| crystal | method | smallest bond length between Zr of the adsorbate and Al of the surface [Å] | shortest adsorbate-surface Zr-Zr bond length [Å] | smallest bond length between C of the adsorbate and Al of the surface [Å] | smallest bond length between Cl of the adsorbate and Al of the surface [Å] | length of the longest Zr-C bond within the adsorbed species [Å] | max. C-C bond length (adsorbate) [Å] |
|---|---|---|---|---|---|---|---|
| Zr(CH3)CpCl2 adsorbed on Al-terminated D023-ZrAl3(110) | rev-vdW-DF2 | 2.94 | 3.28 | 2.08 | 2.32 | 2.74 | 1.43 |